{"formula": "CoK3O4", "sg": "I-42m", "xc": "r2SCAN+U", "energy of formation [eV per atom]": -1.29}
{"formula": "TiO2", "sg": "P-3m1", "xc": "r2SCAN+rVV10", "net moment [μB per atom]": 0.00}
{"formula": "TiCu4O4", "sg": "Immm", "xc": "HSE06", "volume [Å³ per atom]": 12.2}
{"formula": "CuIr2Zr", "sg": "Pmmn", "xc": "r²SCAN", "energy of formation [eV per atom]": -0.48}
{"formula": "SnLi2N2", "sg": "P-3m1", "xc": "HSE06", "net moment [μB per atom]": 0.00}
{"formula": "ZrP2S6", "sg": "P42/m", "xc": "HSE06", "calculated band gap [eV]": 2.50}
{"formula": "galena (PbS)", "sg": "Fm-3m", "xc": "r2SCAN+rVV10", "energy of formation [eV per atom]": -0.67, "lab value": "formation enthalpy -100.4 kJ/mol (298 K)"}
{"formula": "MoHfI7", "sg": "C2/m", "xc": "r2SCAN+rVV10", "calculated least direct gap [eV]": 1.92}
{"formula": "Hf2CdSrO6", "sg": "Pmn21", "xc": "HSE06", "calculated least direct gap [eV]": 4.69}
{"formula": "NaAlC2O6", "sg": "R-3", "xc": "HSE06", "calculated band gap [eV]": 6.85}
{"formula": "orthorhombic Cu5CsS3", "xc": "PBE", "density [g/cm³]": 5.22, "energy above competing phases [meV/atom]": 35, "cohesive energy [eV/atom]": 3.44}
{"formula": "Ta3S4", "sg": "P63/mmc", "xc": "r2SCAN+rVV10", "volume [Å³ per atom]": 17.0}
{"formula": "RbBS2", "sg": "R-3c", "xc": "r²SCAN", "net moment [μB per atom]": 0.00}
{"formula": "VFeF6", "sg": "R-3", "case": "start: r²SCAN", "xc": "spin-polarised G₀W₀@r2SCAN", "margin from the conduction edge up to the lowest empty d level by G0W0 from r2SCAN [eV]": 0.00}
{"formula": "CoV2S4", "sg": "Fd-3m", "xc": "r²SCAN", "largest atomic moment [μB]": 2.23, "magnetisation [T]": 0.10, "size of the spin polarisation at Fermi level [%]": 100}
{"formula": "Cr2Mn3Se6", "sg": "C2/m", "xc": "r²SCAN", "largest atomic moment [μB]": 4.26, "magnetisation [T]": 0.00, "lead of parallel spins over the best other order [meV per magnetic atom]": -3.8}